Computed values

Compound & Symmetry & Case & Theory & Remark & Defect formation energy [eV] \\
\hline
Ba$_{2}$TiNbO$_{6}$ & P4/mmm, No. 123 & neutral Ba vacancy, 30-atom host supercell, chemical potentials taken from the elemental phases & MACE-MPA-0 (machine-learned potential) & - & 2.9 \\
GeSi5 & I-4m2 & neutral Cu interstitial, 30-atom cell, Ge-rich & GGA-PBE & doubtful: it includes the strain energy of another functional's geometry & 1.8 \\